DFT results

| Compound | System | Functional | Remark | 0 K thermochemical threshold energy [eV] |
|---|---|---|---|---|
| the gas-phase ion-pair formation e⁻ + Mg(NMe2)(OH) → Mg(NMe2)⁺ + OH⁻ + e⁻ | - | B2GP-PLYP-D3(BJ)//ωB97X-D3(BJ) | not checked against measurements; a ground state's spin is unsure | 9.76 |
| gas-phase dissociative electron attachment e⁻ + Si(OMe)(OEt) → Si(OMe)⁻ + OEt | - | B2GP-PLYP-D3(BJ)//ωB97X-D3(BJ) | not checked against measurements; a structure keeps a stray imaginary mode | 4.36 |
| gas-phase dissociative electron attachment e⁻ + Si(OH)(OEt) → Si(OH) + OEt⁻ | - | PBE0-D3(BJ)//ωB97X-D3(BJ) | not checked against measurements | 3.08 |
| Si(CF3)⁻ + Cl dissociation channel of electron attachment to an isolated Si(CF3)Cl molecule | - | CCSD(T)//ωB97X-D3(BJ) | not checked against measurements | 2.55 |
| the gas-phase ion-pair formation e⁻ + NHMe → NMe⁺ (rearranged) + H⁻ + e⁻ | parent molecule: methylaminyl radical | B2GP-PLYP-D3(BJ)//ωB97X-D3(BJ) | not checked against measurements | 10.61 |
| gas-phase dissociative electron attachment e⁻ + Si(OH)2(OEt)2 → Si(OH)2(OEt)⁻ + OEt | - | r2SCAN-D4//ωB97X-D3(BJ) | not checked against measurements; a structure keeps a stray imaginary mode | 3.77 |
| gas-phase electron-impact dissociative ionization e + SiCl4 → SiCl3⁺ + Cl + 2e | - | PBE0-D3(BJ)//ωB97X-D3(BJ) | not checked against measurements | 12.50 |
| the gas-phase dissociative electron attachment e⁻ + Si(OH)(OMe)3 → Si(OH)(OMe)2⁻ + OCH3 | - | B2GP-PLYP-D3(BJ)//ωB97X-D3(BJ) | not checked against measurements | 4.01 |